DFT results

compound & case & functional & remark & result \\
\hline
Sr-deficient SrHfO3 perovskite (1 Sr vacancy and 2 H on interstitial sites per 8 f.u.) & lowest arrangement found, stress-free, space group Pm, pseudocubic axes a ≤ b ≤ c, single domain at 0 K and fixed strain & PBEsol & the same calculation in r2SCAN+rVV10 missed its lab check & smallest principal static dielectric constant εs,min 26.4; middle eigenvalue of the static dielectric tensor 27.8; largest eigenvalue of the static dielectric tensor 30.1 \\
gas-phase DEA channel MoH(CO)3 + e⁻ → MoH(CO)2⁻ + CO & - & PBE0-D3(BJ)//ωB97X-D3(BJ) & not checked against measurements; a ground state's spin is unsure & 0 K thermochemical limit for the reaction 0.04 eV \\